DFT results

## BiSF (P4/nmm, no. 129)
derived from G0W0@r²SCAN (with r²SCAN's spin-orbit coupling added) results
calculated absolute difference between the G0W0+SOC band gap and 1.7 eV: 0.27 eV

## Cs2PtI6 (Fm-3m)
derived from G0W0@r²SCAN (with r²SCAN's spin-orbit coupling added) results
calculated absolute difference between the G0W0+SOC band gap and 1.7 eV: 0.06 eV